wurtzite Al0.67Sc0.33N(0001) film sandwiched between two Pt(111) electrodes under short-circuit boundary conditions, 8 cation planes thick, ordered alloy with zigzag chains of the rarer cation, fcc Pt strained to fit the film, single domain, with In in place of all the outermost cations at its top interface, polarized away from the top interface
functional: HSE06 band edges on the r2SCAN+rVV10 line-up
remark: this method missed its lab check; an interface reacted
electron barrier (interface that the polarization points away from): 2.86 eV
electron barrier (interface that the polarization points toward): 2.39 eV
hole barrier (interface that the polarization points away from): 1.23 eV
hole barrier (interface that the polarization points toward): 1.69 eV